Relaxed structures from a DFT study of Ga on Si's site near the interface of Si3N4 on the polar faces of Al0.25Ga0.75N

They can include metastable forms and reference structures, such as a clean host or a free molecule. Learned potentials proposed many of the starting structures, and made any amorphous part.

A periodic cell (Al40Ga111H42N292Si99, charge -1), relaxed in HSE06:
584
Lattice="11.0371 11.4701 0 -11.9201 11.4701 0 -0.3003 -0.2072 23.7841" pbc="T T T"
H -4.197 10.334 0.022
N -1.267 1.219 0.5
N 0.036 6.616 0.529
N -1.72 12.674 0.484
N -0.364 18.088 0.543
N -2.306 4.401 0.687
N -2.722 15.876 0.69
N 5.628 16.469 0.748
N -0.916 9.677 0.839
N -7.153 11.072 0.778
N 4.172 11.108 0.828
N 6.553 13.43 0.783
N -4.917 13.45 0.812
N -8.058 14.182 0.85
N 3.403 14.156 0.803
N 0.325 14.987 0.846
N -5.812 16.495 0.767
N -1.352 21.155 0.822
N 0.77 3.52 0.854
N -3.175 7.363 0.913
N -6.228 8.034 0.914
N 2.101 8.886 0.903
N 7.448 10.413 0.858
N -3.607 18.846 0.891
N 1.69 20.372 0.852
N 3.104 5.793 0.979
N 5.223 8.046 0.952
N -4 10.42 1.008
N -10.273 11.892 0.964
N 2.666 17.271 0.965
N 1.158 11.903 1.073
Ga -3.164 13.965 1.246
Ga -1.331 7.852 1.327
Al -2.216 10.969 1.321
Al 9.22 10.956 1.276
Ga 6.012 11.695 1.296
Ga 8.289 13.958 1.253
Ga -1.769 19.33 1.314
Al 0.417 1.681 1.378
Ga -0.519 4.871 1.397
Ga -3.657 5.564 1.428
Al 4.768 6.285 1.44
Ga 1.796 7.057 1.361
Al 0.844 10.181 1.446
Ga -5.367 11.747 1.437
Ga -8.543 12.362 1.439
Al -0.057 13.162 1.397
Ga 5.241 14.625 1.389
Ga -6.212 14.669 1.411
Ga 2.159 15.546 1.435
Ga -0.945 16.338 1.4
Ga -4.073 17.047 1.441
Ga 1.363 18.521 1.39
Al 0.394 21.663 1.417
Ga 2.596 4.089 1.474
Ga -4.483 8.63 1.54
Ga 6.963 8.65 1.495
Ga -7.57 9.326 1.497
Ga 3.874 9.336 1.529
Ga 2.89 12.371 1.502
Al 4.327 17.729 1.451
N -2.255 10.94 3.243
N 9.208 10.935 3.202
N 0.357 1.753 3.285
N -0.518 4.841 3.311
N -1.381 7.836 3.293
N 6.071 11.661 3.307
N -0.106 13.248 3.31
N -3.132 13.99 3.261
N 8.343 13.982 3.252
N 5.215 14.785 3.348
N -0.953 16.323 3.314
N -1.817 19.31 3.279
N 0.416 21.548 3.328
N 2.577 4.046 3.419
N -3.659 5.543 3.355
N -6.649 6.327 3.373
N 4.828 6.324 3.377
N 1.729 7.102 3.382
N -4.53 8.613 3.45
N 6.955 8.618 3.421
N -7.58 9.321 3.422
N 0.847 10.073 3.367
N -5.391 11.677 3.381
N -8.424 12.423 3.388
N 3.036 12.442 3.44
N -6.254 14.793 3.368
N 2.137 15.526 3.396
N -4.09 17.021 3.364
N 1.295 18.585 3.379
N 3.888 9.32 3.466
Ga -2.282 4.282 3.943
Al 3.044 5.83 3.915
Ga -0.938 9.643 3.938
Ga 7.432 10.438 3.938
Ga -10.232 11.915 3.917
Ga 1.225 11.919 3.918
Ga 9.646 12.703 3.927
Ga -4.92 13.487 3.934
Ga 6.544 13.455 3.893
Al 2.601 17.297 3.913
Ga -1.387 21.121 3.909
Ga 0.802 3.521 3.969
Ga -0.032 6.605 3.991
Ga -3.149 7.336 3.969
Al -6.261 8.077 4.011
Al 5.217 8.081 3.999
Al 2.132 8.848 4.005
Ga -4.023 10.433 3.971
Ga -7.132 11.143 4.037
Ga 4.343 11.144 4.026
Ga -1.834 12.715 3.957
Ga -8.013 14.224 3.994
Ga 3.459 14.232 4.002
Ga 0.364 15.001 3.974
Ga -2.715 15.762 3.95
Al -5.831 16.532 3.974
Al 5.646 16.516 3.966
Ga -0.478 18.084 3.989
Ga -3.594 18.823 3.962
Al 1.695 20.328 3.995
N 2.554 17.316 5.845
N -1.386 1.223 5.884
N 0.771 3.542 5.924
N -2.231 4.296 5.896
N 2.999 5.841 5.851
N -0.037 6.555 5.946
N -3.147 7.357 5.908
N -6.289 8.13 5.891
N 5.197 8.126 5.889
N 2.157 8.848 5.912
N -9.318 8.857 5.896
N -0.954 9.649 5.892
N -4.059 10.455 5.924
N 7.416 10.457 5.904
N -10.228 11.931 5.892
N 1.242 11.932 5.904
N -1.832 12.699 5.909
N -4.934 13.43 5.908
N 6.541 13.42 5.882
N -8.025 14.219 5.936
N 3.45 14.228 5.943
N 0.331 15.022 5.93
N -2.67 15.774 5.904
N -5.812 16.513 5.862
N 5.664 16.51 5.853
N -0.478 18.035 5.94
N -3.587 18.834 5.905
N -1.392 21.124 5.868
N -7.112 11.131 5.988
N 4.368 11.132 5.988
Ga -2.726 2.492 6.498
Ga 2.568 4.053 6.52
Al -0.501 4.799 6.521
Ga -3.607 5.555 6.488
Ga -6.706 6.319 6.504
Ga 4.773 6.323 6.511
Al 1.719 7.091 6.489
Ga -1.369 7.871 6.532
Ga -4.503 8.643 6.498
Ga 6.972 8.648 6.496
Al -7.588 9.367 6.519
Al 3.893 9.363 6.512
Ga -10.656 10.147 6.54
Ga 0.826 10.145 6.547
Ga -2.272 10.916 6.549
Ga 9.2 10.915 6.531
Al -5.374 11.685 6.532
Al 6.101 11.68 6.524
Ga -3.162 13.974 6.518
Ga -6.253 14.732 6.535
Ga 5.229 14.722 6.523
Ga 2.125 15.526 6.522
Al -0.942 16.279 6.523
Ga -4.049 17.035 6.495
Al 1.275 18.569 6.483
Ga -1.814 19.349 6.527
Ga 0.378 1.736 6.551
Ga -8.47 12.435 6.563
Ga 3.007 12.431 6.555
Ga -0.06 13.21 6.558
N -2.728 2.498 8.446
N -0.493 4.787 8.418
N -3.654 5.554 8.425
N 1.722 7.092 8.382
N -4.534 8.629 8.443
N 6.941 8.629 8.446
N -7.564 9.334 8.409
N 3.92 9.329 8.41
N -5.387 11.69 8.437
N 6.093 11.686 8.433
N -0.938 16.27 8.42
N -4.098 17.03 8.434
N 1.275 18.575 8.374
N 0.409 1.699 8.524
N 2.607 4.007 8.483
N -6.655 6.32 8.465
N 4.823 6.317 8.476
N -1.377 7.91 8.475
N -10.642 10.192 8.517
N 0.841 10.191 8.524
N -2.271 10.917 8.501
N 9.205 10.914 8.489
N -8.503 12.473 8.526
N 2.978 12.47 8.525
N -0.03 13.174 8.532
N -3.168 13.979 8.461
N -6.293 14.758 8.495
N 5.19 14.753 8.483
N 2.163 15.483 8.481
N -1.823 19.386 8.472
Ga -2.286 4.306 9.02
Al -5.374 5.033 9.034
Ga -0.042 6.601 9.021
Ga -3.168 7.359 9.009
Al -6.259 8.098 9.014
Al 5.219 8.092 9.028
Ga -2.729 15.789 9.031
Ga -0.489 18.082 9.025
Ga -3.614 18.835 9.019
Ga -1.398 1.233 9.103
Ga 0.839 3.513 9.127
Ga 3.019 5.815 9.089
Ga -9.332 8.863 9.106
Ga 2.151 8.857 9.104
Ga -4.055 10.411 9.082
Ga 7.421 10.409 9.084
Ga -7.172 11.138 9.061
Ga 4.308 11.132 9.061
Ga -1.838 12.71 9.108
Ga -4.944 13.473 9.093
Ga 6.535 13.465 9.089
Al -8.027 14.23 9.102
Al 3.452 14.229 9.086
Ga 0.391 14.992 9.12
Al -5.818 16.508 9.054
Ga 2.572 17.294 9.07
Ga -0.922 9.694 9.191
Al -10.209 11.924 9.162
Al 1.272 11.924 9.165
Ga -1.369 21.166 9.189
N -2.291 4.309 10.945
N -5.355 5.006 10.925
N -0.022 6.639 10.944
N -3.14 7.38 10.918
N -6.271 8.105 10.899
N 5.207 8.088 10.92
N -3.587 18.858 10.931
N 2.962 5.84 11.037
N -4.052 10.416 11.045
N 7.426 10.411 11.05
N 4.265 11.047 11.008
N -7.217 11.055 11.002
N -8.022 14.237 11.002
N 3.454 14.242 10.985
N -2.735 15.795 10.957
N -5.796 16.474 10.95
N 2.512 17.33 11.012
N -0.471 18.124 10.952
N -1.419 1.29 11.051
N 0.815 3.492 11.126
N -9.31 8.818 11.08
N 2.173 8.806 11.073
N -10.239 11.922 11.085
N 1.243 11.924 11.093
N -1.86 12.771 11.052
N 6.588 13.448 11.066
N -4.887 13.455 11.064
N 0.362 14.976 11.114
N -0.925 9.755 11.212
N -1.371 21.227 11.214
Ga -0.515 4.862 11.517
Ga -6.701 6.292 11.507
Ga -0.963 16.346 11.525
Al 0.346 1.705 11.643
Al -2.698 2.577 11.574
Ga -3.624 5.618 11.572
Ga 4.776 6.275 11.564
Ga -1.383 7.897 11.598
Ga -4.495 8.6 11.553
Ga 6.974 8.599 11.577
Al -7.558 9.276 11.593
Al 3.917 9.263 11.608
Ga -5.459 11.642 11.592
Ga 6.022 11.63 11.608
Al -0.094 13.185 11.637
Al -3.14 14.058 11.577
Ga -6.257 14.702 11.63
Ga 5.22 14.708 11.61
Ga -4.069 17.101 11.596
Ga -1.838 19.377 11.616
Al 1.665 7.072 11.672
Ga -8.452 12.44 11.7
Ga 3.034 12.442 11.69
Ga 2.147 15.539 11.734
Al 1.218 18.552 11.674
Ga 2.599 4.058 11.784
Ga -2.35 11.031 11.751
Ga 9.121 11.024 11.759
Ga -10.548 10.126 11.873
Ga 0.942 10.113 11.874
H 0.238 1.481 13.222
H -0.217 12.998 13.213
H -8.23 12.585 13.285
H 3.306 12.617 13.271
N -2.522 2.936 13.38
N -0.685 5.187 13.441
N -6.476 6.148 13.392
N -4.499 8.283 13.44
N -5.83 11.497 13.426
N 5.656 11.473 13.445
N -2.993 14.433 13.383
N -3.41 5.757 13.487
N 5.007 6.11 13.46
N 1.386 7.144 13.539
N -1.493 7.796 13.488
N 6.963 8.305 13.471
N -1.142 16.693 13.451
N -3.857 17.262 13.515
N 0.931 18.647 13.548
N -1.955 19.308 13.515
N -7.438 8.714 13.55
N 4.041 8.682 13.559
N 2.469 15.801 13.599
N 2.948 4.271 13.661
N -6.355 14.609 13.733
N 5.11 14.644 13.713
N -9.935 9.848 13.846
N 1.574 9.816 13.818
N -2.904 11.482 13.8
N 8.562 11.459 13.838
H -0.025 4.519 13.867
Si -2.325 4.56 13.921
H -7.234 9.648 13.94
H -5.384 14.86 13.947
H 6.075 14.914 13.929
H -0.477 16.026 13.871
Si -2.783 16.054 13.936
Si -3.09 7.401 13.997
Si -5.999 7.64 14.02
H 4.237 9.615 13.951
Si -3.55 18.907 14.044
Si -0.216 6.824 14.103
Si 5.473 7.625 14.056
Si 4.061 16.188 14.137
Si -0.678 18.332 14.118
Si -7.375 16.128 14.218
H 0.445 2.63 14.306
Si 2.371 8.325 14.337
H 0.001 14.132 14.266
Si 1.925 19.833 14.318
H -2.162 10.992 14.351
H 9.304 10.969 14.382
Si 5.162 12.839 14.424
Si -4.525 11.198 14.486
Si 6.937 11.187 14.549
Si -6.316 12.826 14.458
Si -3.084 13.204 14.558
Si 8.4 13.187 14.561
N 0.547 3.38 14.998
N 0.105 14.873 14.97
Si 2.169 3.894 15.126
Si 0.908 10.591 15.115
N -4.66 12.863 15.149
N 6.813 12.884 15.134
Si 1.715 15.414 15.072
Si -10.608 10.603 15.156
N 1.075 12.276 15.331
N -10.426 12.272 15.442
N -0.798 10.643 15.516
N -2.269 4.318 15.588
N 2.916 14.261 15.632
N -2.714 15.79 15.599
N -1.271 22.116 15.592
N -5.797 7.667 15.732
N -3.018 7.841 15.702
N 4.192 12.02 15.735
N -1.817 13.308 15.745
N -8.557 14.206 15.715
N -1.394 1.83 15.782
N -0.38 6.766 15.848
N 5.661 7.686 15.758
N -4.889 10.181 15.782
N -7.266 11.943 15.771
N 4.171 16.434 15.843
N -3.489 19.355 15.76
N 6.569 10.243 15.918
N -7.223 16.305 15.947
N -0.844 18.278 15.872
Si -0.867 3.449 16.021
N 2.769 8.001 16.024
N -8.679 8.051 16.007
Si -1.299 14.925 16.003
Si -0.54 12.269 16.114
Si 2.567 12.697 16.062
Si -0.133 0.801 16.194
H -2.425 5.107 16.199
Si -8.903 12.651 16.164
H -2.873 16.567 16.225
N 1.486 16.724 16.232
N 1.942 5.226 16.257
Si -4.442 8.588 16.278
Si 6.985 8.602 16.379
H 6.185 13.847 16.648
Si -1.654 7.583 16.72
Si -7.106 7.936 16.734
Si 4.12 14.934 16.666
Si 4.335 7.945 16.753
N -10.217 10.013 16.796
N 1.284 10.015 16.756
Si -6.211 10.868 16.773
Si 5.139 10.936 16.803
Si -7.386 14.819 16.843
Si -2.135 19.055 16.774
H -5.501 13.533 16.929
Si 0.494 5.737 17.007
Si 2.967 16.897 17.041
Si 0.046 17.214 16.981
Si 3.435 5.406 17.059
Si -0.362 10.2 17.143
Si -0.829 21.663 17.202
N 4.175 9.595 17.328
N 5.495 14.239 17.301
N -7.24 9.578 17.372
N -0.836 15.66 17.45
N -0.407 4.166 17.475
Si -8.969 9.154 17.46
Si 2.474 9.158 17.539
N -6.227 13.834 17.582
H -4.611 6.034 17.654
N 2.164 12.827 17.703
N -1.191 8.913 17.754
N -0.583 11.787 17.827
N -9.322 12.825 17.811
H -5.077 17.498 17.803
N -1.655 20.393 17.84
N -0.224 0.286 17.942
N -2.022 6.428 17.911
N -2.475 17.856 17.941
N 3.614 18.181 17.948
N 4.055 6.703 17.964
N -4.4 8.761 17.995
N -5.085 11.587 18.02
N 3.139 15.465 18
N 3.506 4.011 18.066
N 6.988 8.679 18.082
N 5.986 11.783 18.111
H -9.829 12.073 18.247
H 1.691 12.067 18.169
N 0.635 6.731 18.423
H -3.09 13.572 18.421
N 0.233 18.19 18.412
Si -3.486 6.012 18.605
Si -4.113 10.363 18.718
Si 5.508 13.291 18.734
Si 2.412 14.131 18.739
Si -3.924 17.451 18.714
Ga 7.14 10.474 18.767
Si -9.213 14.202 18.815
Si -1.382 3.868 18.927
Si -1.813 15.311 18.907
Si -6.006 12.749 19.011
N -2.236 13.644 18.966
N -1.818 2.19 19.124
N -3.047 4.489 19.231
Si -0.869 6.506 19.227
N -9.34 8.83 19.202
N -3.491 15.881 19.239
Si -1.253 17.87 19.184
N 2.071 8.829 19.264
N -2.514 10.674 19.32
Si -1.512 12.123 19.271
Si -1.069 0.667 19.428
Si -1.391 9.291 19.449
H 8.288 13.688 19.534
Si -4.963 8.115 19.558
N 3.843 13.497 19.626
Si -1.692 20.682 19.557
Si 4.316 6.232 19.677
Si 6.583 8.077 19.663
N 9.038 10.59 19.715
Si 3.854 17.753 19.668
Si 1.623 7.253 19.803
N -6.909 11.385 19.822
Si 1.199 18.72 19.801
N 1.356 3.019 19.864
N -0.495 4.969 19.928
N 1.208 14.482 19.92
N -0.853 16.348 19.91
N 4.144 10.605 20.045
N -8.035 13.745 19.959
N -6.435 16.333 20.02
N 4.986 16.37 20.032
N 2.589 5.835 20.134
N -3.982 6.825 20.078
N -1.603 7.763 20.131
N -6.562 7.917 20.123
N 6.152 14.086 20.133
N 2.175 17.322 20.123
N -1.824 19.121 20.14
N 4.993 7.763 20.207
N -4.817 9.739 20.167
N 1.765 11.815 20.231
N -5.465 13.918 20.236
N -4.275 18.326 20.183
Si -4.334 4.248 20.313
Si -4.757 15.487 20.312
N -0.092 9.927 20.351
N -9.731 11.78 20.382
Si 1.172 4.662 20.48
N 6.7 9.652 20.471
Si -9.689 10.049 20.457
Si 0.836 16.09 20.486
N -0.381 21.322 20.506
Si 1.659 10.07 20.594
Si 3.458 11.976 20.552
Si -6.965 14.813 20.622
Si 4.571 14.761 20.583
Si -6.653 9.736 20.666
Si -8.1 12.198 20.666
Si 4.948 9.447 20.927
Si 0.784 13.011 20.909
Si 1.203 1.601 20.952
H -0.482 10.632 20.974
N -0.882 12.441 20.971
H -0.741 22.129 21.028
N -0.391 0.921 21.108
Si -2.769 7.355 21.304
H 0.187 8.22 21.341
Si 8.143 10.154 21.299
Si -2.999 18.785 21.316
N 0.654 7.314 21.354
H -0.176 19.658 21.438
N -8.286 9.872 21.544
N 0.37 18.798 21.456
Si -4.177 10.076 21.764
N -3.49 11.721 22.015
N 8.117 11.771 21.978
N -4.522 15.765 22.048
N -4.137 4.386 22.058
N -3.181 20.28 22.091
N 0.809 4.835 22.193
N -1.926 6.018 22.204
N -3.273 8.708 22.168
N 2.153 9.894 22.187
N 3.661 12.304 22.235
N 4.072 14.989 22.195
N 0.427 16.242 22.191
N -2.265 17.43 22.216
N -5.902 10.15 22.264
H -4.294 12.274 22.328
N -7.81 12.409 22.342
N -7.362 15.098 22.272
Si -1.571 1.308 22.449
N 1.729 2.314 22.428
N -1.328 3.065 22.406
H -6.153 6.069 22.378
H 5.522 6.128 22.383
Si -2.058 12.716 22.368
N 1.232 13.673 22.438
N -1.773 14.487 22.396
Si -0.158 6.232 22.483
H 7.262 12.019 22.475
Si -0.505 17.656 22.517
N 4.925 9.611 22.57
Si -2.511 4.417 22.709
Si -2.914 15.841 22.702
Si 3.583 10.597 22.833
Si -7.382 10.826 22.817
Si -6.113 16.214 22.795
Si 5.277 16.176 22.782
Si 0.419 3.369 22.916
Si 2.998 13.734 22.869
Si -8.449 13.884 22.916
Si -0.03 14.77 22.903
H 1.864 8.836 23.645
H -1.213 9.462 23.601
H 6.95 10.059 23.649
H 1.459 20.141 23.617
H -1.732 20.89 23.582
H -3.524 7.328 23.688
H -6.503 7.88 23.68
H 4.904 8.108 23.727
H -3.956 18.736 23.663
